Calculated properties

According to r2SCAN, monoclinic lithium triniobate (LiNb₃O₈) [Cm] has a C11 of 216 GPa, a C12 of 113 GPa, a C13 of 51.6 GPa, a C22 of 303 GPa, a C23 of 57.2 GPa and a C33 of 197 GPa.